First-principles data

compound; symmetry; case; theory; remark; result; experiment
WRuO4; Cmmm; (010) surface, 3.4 Å film; GGA-PBEsol; -; electronic DOS in a window of about ±0.2 eV centered on the Fermi energy 1.056 states/eV per atom; -
tetragonal NbSiAs; P4/nmm; -; LDA; -; electronic DOS in a window of about ±0.2 eV centered on the Fermi energy 0.214 states/eV per atom; -
face-centered cubic Rh; -; -; GGA-PBE; -; "electronic DOS in a window of about ±0.2 eV centered on the Fermi energy 1.290 states/eV per atom; average Fermi velocity 6.135 10⁵ m/s"; -
Cu2Al5; P-1; -; PBE+D3(BJ); -; electronic DOS in a window of about ±0.2 eV centered on the Fermi energy 0.323 states/eV per atom; -
orthorhombic WMoN2(100) surface; Imm2; 7.1 Å film; GGA-PBE; -; electronic DOS in a window of about ±0.2 eV centered on the Fermi energy 0.644 states/eV per atom; -
Cr; Im-3m; (111) surface, 5.7 Å film; AM05; doubtful; electronic DOS in a window of about ±0.2 eV centered on the Fermi energy 1.117 states/eV per atom; -
tetragonal SnCuO2; P4mm; ultrathin sheet, 4 layers; rVV10; doubtful; electronic DOS in a window of about ±0.2 eV centered on the Fermi energy 0.327 states/eV per atom; -
Au2InSb; P21/m; (010) surface, 8.6 Å film; GGA-PBE; doubtful; electronic DOS in a window of about ±0.2 eV centered on the Fermi energy 0.384 states/eV per atom; -
monoclinic NbSnS4; C2/m; -; PBE+D3(BJ); -; electronic DOS in a window of about ±0.2 eV centered on the Fermi energy 0.413 states/eV per atom; -
MoGe; P6/mmm; -; LDA; -; electronic DOS in a window of about ±0.2 eV centered on the Fermi energy 0.611 states/eV per atom; -
fcc Ni; -; -; LDA; -; "electronic DOS in a window of about ±0.2 eV centered on the Fermi energy 1.828 states/eV per atom; average Fermi velocity 2.618 10⁵ m/s; degree of spin polarisation around EF -79.09 %; max. atomic spin moment ms 0.571 Bohr magnetons"; ordered moment = 0.6 μB (fcc, for Ni, 0 K, neutron diffraction)
B2 CoAl; Pm-3m; (110) surface, 8.0 Å film; LDA; -; electronic DOS in a window of about ±0.2 eV centered on the Fermi energy 0.690 states/eV per atom; -